Simulation summary

Calculations on La4RuPd3 in Pmm2 with r2SCAN yield a bare intraband plasma frequency ħω_p of 3.63 eV, a lowest principal unscreened plasma frequency of 3.15 eV, a lowest-energy plasmon of 10.70 eV, a fraction of incident sunlight absorbed by an opaque specimen of 45 %, a visible transmittance T_vis at a film thickness of 10 nm of 25 % and a spectral extent of optical hyperbolicity of 0.00 eV. Calculations on the Mn-Al compound MnAl in Pnma, No. 62 with r2SCAN yield a bare intraband plasma frequency ħω_p of 4.76 eV, a lowest principal unscreened plasma frequency of 3.94 eV, a lowest-energy plasmon of 17.46 eV, a −ε1/ε2 at 633 nm of 0.02, a fraction of incident sunlight absorbed by an opaque specimen of 44 % and a visible transmittance T_vis at a film thickness of 10 nm of 28 %. Calculations on the Lu-Pt-Al compound LuPtAl in Pnma, No. 62 with r2SCAN yield a bare intraband plasma frequency ħω_p of 3.94 eV, a lowest principal unscreened plasma frequency of 3.15 eV, a lowest-energy plasmon of 15.56 eV, a −ε1/ε2 at 633 nm of 0.16, a fraction of incident sunlight absorbed by an opaque specimen of 41 % and a visible transmittance T_vis at a film thickness of 10 nm of 31 %. Calculations on Rh3SiB in P21/m, No. 11 with r2SCAN yield a bare intraband plasma frequency ħω_p of 2.83 eV, a lowest principal unscreened plasma frequency of 2.59 eV, a lowest-energy plasmon of 21.76 eV, a fraction of incident sunlight absorbed by an opaque specimen of 45 %, a visible transmittance T_vis at a film thickness of 10 nm of 28 % and a spectral extent of optical hyperbolicity of 0.00 eV. With r2SCAN, we obtain for the Sr-Ca-Mg-Pd compound SrCa2MgPd in P4/mmm, No. 123 a bare intraband plasma frequency ħω_p of 3.64 eV, a lowest principal unscreened plasma frequency of 3.44 eV, a lowest-energy plasmon of 7.62 eV, a −ε1/ε2 at 633 nm of 1.0, a fraction of incident sunlight absorbed by an opaque specimen of 36 % and a visible transmittance T_vis at a film thickness of 10 nm of 52 %. With r2SCAN, we obtain for the strontium platinum tin germanide Sr2Pt3SnGe4 in P-4m2, No. 115 a bare intraband plasma frequency ħω_p of 4.34 eV, a lowest principal unscreened plasma frequency of 2.66 eV, a lowest-energy plasmon of 13.68 eV, a −ε1/ε2 at 633 nm of 0.17, a fraction of incident sunlight absorbed by an opaque specimen of 41 % and a visible transmittance T_vis at a film thickness of 10 nm of 30 %. Calculations on the Ba-Zn-Al compound Ba2ZnAl2 in Immm, No. 71 with r2SCAN yield a bare intraband plasma frequency ħω_p of 3.06 eV, a lowest principal unscreened plasma frequency of 1.11 eV, a lowest-energy plasmon of 9.46 eV, a fraction of incident sunlight absorbed by an opaque specimen of 51 %, a visible transmittance T_vis at a film thickness of 10 nm of 36 % and a spectral extent of optical hyperbolicity of 0.23 eV. Calculations on MnGaGe in I4/mmm with r2SCAN yield a bare intraband plasma frequency ħω_p of 5.18 eV, a lowest principal unscreened plasma frequency of 4.70 eV, a lowest-energy plasmon of 16.45 eV, a fraction of incident sunlight absorbed by an opaque specimen of 45 %, a visible transmittance T_vis at a film thickness of 10 nm of 27 % and a spectral extent of optical hyperbolicity of 0.00 eV. Calculations on Sr2Pt4As2P in I-4m2, No. 119 with r2SCAN yield a bare intraband plasma frequency ħω_p of 2.80 eV, a lowest principal unscreened plasma frequency of 1.57 eV, a lowest-energy plasmon of 14.12 eV, a fraction of incident sunlight absorbed by an opaque specimen of 50 %, a visible transmittance T_vis at a film thickness of 10 nm of 36 % and a spectral extent of optical hyperbolicity of 0.03 eV. Calculations on the praseodymium nickel oxide PrNiO3 in R-3c, No. 167 with r2SCAN+U yield a bare intraband plasma frequency ħω_p of 2.91 eV, a lowest principal unscreened plasma frequency of 2.86 eV, a lowest-energy plasmon of 10.29 eV, a fraction of incident sunlight absorbed by an opaque specimen of 71 %, a visible transmittance T_vis at a film thickness of 10 nm of 74 % and a spectral extent of optical hyperbolicity of 0.00 eV. With r2SCAN, we obtain for the Yb-In compound Yb2In in Pnma, No. 62 a bare intraband plasma frequency ħω_p of 1.70 eV, a lowest principal unscreened plasma frequency of 1.46 eV, a lowest-energy plasmon of 11.48 eV, a −ε1/ε2 at 633 nm of 0.24, a fraction of incident sunlight absorbed by an opaque specimen of 42 % and a visible transmittance T_vis at a film thickness of 10 nm of 28 %. With r2SCAN, we obtain for the Sc-Cu-Sn compound ScCuSn in P63mc, No. 186 a bare intraband plasma frequency ħω_p of 1.98 eV, a lowest principal unscreened plasma frequency of 1.39 eV, a lowest-energy plasmon of 14.04 eV, a fraction of incident sunlight absorbed by an opaque specimen of 49 %, a visible transmittance T_vis at a film thickness of 10 nm of 21 % and a spectral extent of optical hyperbolicity of 0.03 eV. Calculations on the V-Co-Rh compound V2CoRh3 in Cmmm, No. 65 with r2SCAN yield a bare intraband plasma frequency ħω_p of 4.55 eV, a lowest principal unscreened plasma frequency of 4.22 eV, a lowest-energy plasmon of 10.25 eV, a −ε1/ε2 at 633 nm of 0.13, a fraction of incident sunlight absorbed by an opaque specimen of 32 % and a visible transmittance T_vis at a film thickness of 10 nm of 9 %. With r2SCAN, we obtain for the Zr-Pd-Au-Al compound ZrPdAuAl in P63mc, No. 186 a bare intraband plasma frequency ħω_p of 3.20 eV, a lowest principal unscreened plasma frequency of 2.44 eV, a lowest-energy plasmon of 13.80 eV, a fraction of incident sunlight absorbed by an opaque specimen of 51 %, a visible transmittance T_vis at a film thickness of 10 nm of 23 % and a spectral extent of optical hyperbolicity of 0.00 eV. With r2SCAN, we obtain for the In-Sn-Bi compound In6SnBi in P4/mmm, No. 123 a bare intraband plasma frequency ħω_p of 7.96 eV, a lowest principal unscreened plasma frequency of 7.83 eV, a lowest-energy plasmon of 11.31 eV, a −ε1/ε2 at 633 nm of 1.6, a fraction of incident sunlight absorbed by an opaque specimen of 14 % and a visible transmittance T_vis at a film thickness of 10 nm of 14 %. With r2SCAN, we obtain for the La-Y compound La3Y in Cmmm, No. 65 a bare intraband plasma frequency ħω_p of 3.67 eV, a lowest principal unscreened plasma frequency of 3.42 eV, a lowest-energy plasmon of 9.87 eV, a −ε1/ε2 at 633 nm of 0.61, a fraction of incident sunlight absorbed by an opaque specimen of 28 % and a visible transmittance T_vis at a film thickness of 10 nm of 21 %. With r2SCAN, we obtain for the Zr-Rh-Al compound Zr2RhAl in Amm2, No. 38 a bare intraband plasma frequency ħω_p of 3.36 eV, a lowest principal unscreened plasma frequency of 2.64 eV, a lowest-energy plasmon of 14.46 eV, a −ε1/ε2 at 633 nm of 0.24, a fraction of incident sunlight absorbed by an opaque specimen of 39 % and a visible transmittance T_vis at a film thickness of 10 nm of 23 %. Calculations on the Y-Cu-Ga-Al compound Y2Cu3Ga4Al in P-4m2, No. 115 with r2SCAN yield a bare intraband plasma frequency ħω_p of 5.39 eV, a lowest principal unscreened plasma frequency of 4.70 eV, a lowest-energy plasmon of 14.26 eV, a fraction of incident sunlight absorbed by an opaque specimen of 40 %, a visible transmittance T_vis at a film thickness of 10 nm of 27 % and a spectral extent of optical hyperbolicity of 0.00 eV. Calculations on the europium ruthenium arsenide EuRu2As2 in I4/mmm, No. 139 with r2SCAN yield a bare intraband plasma frequency ħω_p of 3.39 eV, a lowest principal unscreened plasma frequency of 3.05 eV, a lowest-energy plasmon of 15.91 eV, a fraction of incident sunlight absorbed by an opaque specimen of 51 %, a visible transmittance T_vis at a film thickness of 10 nm of 29 % and a spectral extent of optical hyperbolicity of 0.00 eV. Calculations on the Mo-Cr compound Mo2Cr in P-3m1, No. 164 with r2SCAN yield a bare intraband plasma frequency ħω_p of 5.05 eV, a lowest principal unscreened plasma frequency of 4.93 eV, a lowest-energy plasmon of 10.72 eV, a −ε1/ε2 at 633 nm of 0.07, a fraction of incident sunlight absorbed by an opaque specimen of 37 % and a visible transmittance T_vis at a film thickness of 10 nm of 11 %. With r2SCAN, we obtain for the magnesium iridium silicide Mg2Ir2Si in C2/c, No. 15 a bare intraband plasma frequency ħω_p of 2.14 eV, a lowest principal unscreened plasma frequency of 1.74 eV, a lowest-energy plasmon of 18.89 eV, a fraction of incident sunlight absorbed by an opaque specimen of 48 %, a visible transmittance T_vis at a film thickness of 10 nm of 31 % and a spectral extent of optical hyperbolicity of 0.00 eV. Calculations on the Sc-Mn-Sn compound Sc6MnSn2 in P-62m, No. 189 with r2SCAN yield a bare intraband plasma frequency ħω_p of 2.03 eV, a lowest principal unscreened plasma frequency of 1.20 eV, a lowest-energy plasmon of 13.85 eV, a fraction of incident sunlight absorbed by an opaque specimen of 50 %, a visible transmittance T_vis at a film thickness of 10 nm of 31 % and a spectral extent of optical hyperbolicity of 0.00 eV. Calculations on Pd5BiSe2 in I4/mmm with r2SCAN+rVV10 yield a bare intraband plasma frequency ħω_p of 4.36 eV, a lowest principal unscreened plasma frequency of 2.45 eV, a lowest-energy plasmon of 13.32 eV, a fraction of incident sunlight absorbed by an opaque specimen of 45 %, a visible transmittance T_vis at a film thickness of 10 nm of 20 % and a spectral extent of optical hyperbolicity of 0.00 eV. Calculations on the Mn-Rh-Cu compound MnRhCu2 in P4/mmm, No. 123 with r2SCAN yield a bare intraband plasma frequency ħω_p of 4.68 eV, a lowest principal unscreened plasma frequency of 3.88 eV, a −ε1/ε2 at 633 nm of 0.08, a fraction of incident sunlight absorbed by an opaque specimen of 37 %, a visible transmittance T_vis at a film thickness of 10 nm of 16 % and a spectral extent of optical hyperbolicity of 0.00 eV. Calculations on the Ta-Nb compound Ta3Nb in P4/mmm, No. 123 with r2SCAN yield a bare intraband plasma frequency ħω_p of 8.63 eV, a lowest principal unscreened plasma frequency of 8.57 eV, a lowest-energy plasmon of 21.82 eV, a −ε1/ε2 at 633 nm of 0.46, a fraction of incident sunlight absorbed by an opaque specimen of 32 % and a visible transmittance T_vis at a film thickness of 10 nm of 40 %. Calculations on the lanthanum platinum indium antimonide La2Pt4InSb3 in P-4m2, No. 115 with r2SCAN yield a bare intraband plasma frequency ħω_p of 4.17 eV, a lowest principal unscreened plasma frequency of 3.58 eV, a lowest-energy plasmon of 12.74 eV, a fraction of incident sunlight absorbed by an opaque specimen of 47 %, a visible transmittance T_vis at a film thickness of 10 nm of 28 % and a spectral extent of optical hyperbolicity of 0.00 eV. Calculations on the hafnium gold indium nitride Hf4AuInN2 in P-6m2, No. 187 with r2SCAN yield a bare intraband plasma frequency ħω_p of 3.64 eV, a lowest principal unscreened plasma frequency of 2.33 eV, a lowest-energy plasmon of 13.98 eV, a −ε1/ε2 at 633 nm of 0.19, a fraction of incident sunlight absorbed by an opaque specimen of 44 % and a visible transmittance T_vis at a film thickness of 10 nm of 25 %. With r2SCAN, we obtain for the molybdenum platinum silicide Mo12PtSi3 in Pmmm, No. 47 a bare intraband plasma frequency ħω_p of 3.81 eV, a lowest principal unscreened plasma frequency of 2.88 eV, a lowest-energy plasmon of 23.40 eV, a −ε1/ε2 at 633 nm of 0.04, a fraction of incident sunlight absorbed by an opaque specimen of 35 % and a visible transmittance T_vis at a film thickness of 10 nm of 12 %. Calculations on Rh2IrS6 in C2/m with r2SCAN yield a bare intraband plasma frequency ħω_p of 1.76 eV, a lowest principal unscreened plasma frequency of 1.33 eV, a lowest-energy plasmon of 22.86 eV, an interband threshold energy Eib of 0.38 eV, a fraction of incident sunlight absorbed by an opaque specimen of 55 % and a visible transmittance T_vis at a film thickness of 10 nm of 22 %. Calculations on the Ag-Au-Zn compound AgAu5Zn3 in P63/mcm, No. 193 with r2SCAN yield a bare intraband plasma frequency ħω_p of 7.92 eV, a lowest principal unscreened plasma frequency of 7.46 eV, a −ε1/ε2 at 633 nm of 2.1, a fraction of incident sunlight absorbed by an opaque specimen of 19 %, a visible transmittance T_vis at a film thickness of 10 nm of 38 % and a spectral extent of optical hyperbolicity of 0.00 eV. Calculations on the Pd-Ag-Au compound Pd2AgAu3 in P4/mmm, No. 123 with r2SCAN yield a bare intraband plasma frequency ħω_p of 6.64 eV, a lowest principal unscreened plasma frequency of 5.99 eV, a lowest-energy plasmon of 22.18 eV, a −ε1/ε2 at 633 nm of 0.57, a fraction of incident sunlight absorbed by an opaque specimen of 33 % and a visible transmittance T_vis at a film thickness of 10 nm of 31 %. Calculations on the Mo-Rh-Ga compound MoRh5Ga4 in P4/mmm, No. 123 with r2SCAN yield a bare intraband plasma frequency ħω_p of 4.64 eV, a lowest principal unscreened plasma frequency of 4.45 eV, a lowest-energy plasmon of 20.29 eV, a fraction of incident sunlight absorbed by an opaque specimen of 42 %, a visible transmittance T_vis at a film thickness of 10 nm of 21 % and a spectral extent of optical hyperbolicity of 0.00 eV.